First-principles data

[HSE06] Al0.25Ga0.75N/GaN(0001) with the Al0.25Ga0.75N coherently strained to the substrate, Ga atom (bonded to 3 N at 1.94 Å; 2.0 Å from the defect's centre; 6.1 Å into the Al0.25Ga0.75N from the interface at the N face (000-1) of GaN) at an N vacancy (charge +1; 6.1 Å into the Al0.25Ga0.75N from the interface at the Ga face (0001) of GaN) in a stack (remark: one small model of the interface; the alloy is an ordered stand-in): intrinsic-atomic-orbital (IAO) charge of Ga (ground state) = 0.67 e